When Cs$_{3}$KAg$_{2}$Sb$_{2}$ (Pm) is calculated with r2SCAN, the atomic volume is 40.6 Å3/atom.
When the (100) face of CaSc$_{2}$Zn$_{9}$ (C2/m) (8.5 Å thick) is calculated with HSE06 (remark: doubtful: it includes the strain energy of another functional's geometry), the surface energy per unit area is 1.22 J/m².
We ran r2SCAN on a neutral Ta-site vacancy in a sheet of TaPdNiTe$_{3}$ (36-atom host supercell) and found that its vacuum work function is 4.70 eV.
We ran mBEEF on a sheet of Hf3S2Se2Te2 (C2) (1 layer) and found that its VBM depth below vacuum is 5.80 eV.